Within ωB97M-V//r2SCAN+rVV10, MoOCl4/a-SiO2 (4.1 F nm⁻²) (coverage 0.69 per nm², intact) (remark: not checked against measurements; one small patch, and a learned potential made the glass; the surface is metastable, as it has a lower form; at best metastable, as a reacted form is lower in r2SCAN+rVV10) is found to have an adsorption energy (negative if bound) of -0.78 eV.